Experimentally, RbPb2Cl5 (P21/c) has a band gap of 4.83 eV (monoclinic).
Task: estimate the HSEsol result for monoclinic RbPb2Cl5 in P21/c.
Answer: calculated band gap 4.50 eV